DFT results

Crystal	Space group	Case	Theory	Remark	Result
Ba2BiO6Sc	P4/mmm	-	SevenNet-0 (machine-learned potential)	without LO-TO splitting	highest zone-center phonon frequency 528 cm⁻¹
TaNb3C2N2	R-3m	+1.6% biaxial strain in the (0001) plane	PBE	-	volume 11.2 Å³ per atom
HfGeO4	P-4m2	-	HSE06@PBE	-	calculated band gap 2.28 eV
CdS4Y2 thiospinel	-	-	r2SCAN+D3(BJ)	-	mean electron effective mass 0.26 electron masses